DFT results

When an H atom (of a hydroxyl; nearest O at 0.990 and 1.85 Å; its O has Zn at 1.96 Å (which has 4 O), Zn at 1.99 Å (4 O), Zn at 2.16 Å (5 O)) at an O vacancy holding two H (charge +2; as one H on metal and a hydroxyl; the missing O was bonded to 2 Ga and 1 Zn; nearest metals Ga at 1.8 Å, Zn at 1.9 Å, Ga at 2.4 Å, In at 2.8 Å and Zn at 3.6 Å) in non-crystalline InGaZnO4 formed by cooling at 270 kelvin per picosecond is calculated with r2SCAN (remark: such values missed their lab check, which had only other elements; a learned potential made the glass; includes a lasting rearrangement of the glass), the ²H quadrupole coupling constant C_Q is 0.220 MHz and the quadrupole asymmetry parameter η is 0.02.